* HfZrS₄ (space group C2/m, #12), nanosheet, 1 ML: LDA VBM depth below vacuum 6.50 eV
* In₃GaSe₄ (space group Cm, #8), nanosheet, 2 ML: HSE06@PBE (remark: doubtful) VBM depth below vacuum 5.90 eV
* α-tin, (110)-oriented surface, 9.4-Å-thick slab passivated with hydrogen: PBE VBM depth below vacuum 4.59 eV
* orthorhombic ZnSiN2 (space group Pna21), (100) surface, 13.1 Å film: HSE06@PBE VBM depth below vacuum 6.56 eV
* PtPBr (space group P3m1, #156), nanosheet, 1 ML: LDA (remark: doubtful) VBM depth below vacuum 5.77 eV
* Ge₂Si (space group Pmn2₁, #31), (100)-oriented surface, 7.8-Å-thick slab passivated with hydrogen: rev-vdW-DF2 VBM depth below vacuum 4.65 eV
* monoclinic indium monoselenide, nanosheet, 1 ML: r2SCAN+D4 VBM depth below vacuum 5.66 eV
* hexagonal lanthanum chloride, (0001)-oriented surface, 8.8 Å thin film: PBE VBM depth below vacuum 7.22 eV
* yttrium orthoaluminate (space group R-3c, #167), (11-20)-oriented surface, 5.3 Å thin film: PBEsol VBM depth below vacuum 6.39 eV
* 2H-CuScO2 (space group P63/mmc), (11-20) surface, 6.5 Å film: PBE VBM depth below vacuum 4.49 eV
* palladium disulfide (space group Pbca, #61), (010)-oriented surface, 8.4 Å thin film: PBEsol VBM depth below vacuum 4.94 eV
* lithium hexafluoroplatinate(IV) (space group P4₂/mnm, #136), (001)-oriented surface, 18.3 Å thin film: LDA VBM depth below vacuum 6.88 eV
* hexagonal zinc selenide, (10-10)-oriented surface, 6.9 Å thin film: LDA VBM depth below vacuum 5.74 eV [expt.: ZnSe (F-43m): ionisation energy 6.7 eV (approximate)]
* calcium oxide, (001) thin film, approx. thickness 14 Å, Mg instead of the outermost Ca: RPBE VBM depth below vacuum 5.35 eV
* Sr2PbO4-type cadmium stannate, (010)-oriented surface, 9.9 Å thin film: PBEsol VBM depth below vacuum 5.96 eV
* Ga₂TeSe (space group P3m1, #156), nanosheet, 2 ML: HSE06@PBE VBM depth below vacuum 5.29 eV
* pyrite-type zinc disulfide, (001)-oriented surface, 6.0 Å thin film: PBE VBM depth below vacuum 5.23 eV
* germanium monosulfide, nanosheet: PBE0@PBE VBM depth below vacuum 5.94 eV
* LiLa₂RuO₆ (space group P2₁/c, #14), (010)-oriented surface, 11.6 Å thin film: r2SCAN+D3(BJ)-ATM (remark: not the ground state) VBM depth below vacuum 5.51 eV
* yttrium niobate (space group P2₁, #4), (100)-oriented surface, 15.3 Å thin film: PBE VBM depth below vacuum 6.86 eV
* NaCl-type lithium hydride, (001)-oriented surface, 16.1 Å thin film: r²SCAN VBM depth below vacuum 4.31 eV
* NbVO₅ (space group Cm, #8), (010)-oriented surface, 3.7 Å thin film: r²SCAN VBM depth below vacuum 7.14 eV
* MgZr₂O₅ (space group Cmcm, #63), (001)-oriented surface, 15.6 Å thin film: PBE VBM depth below vacuum 5.38 eV
* carbon, substitutional P atom in a sheet, 1-in-32 replacement: PBEsol VBM depth below vacuum 4.41 eV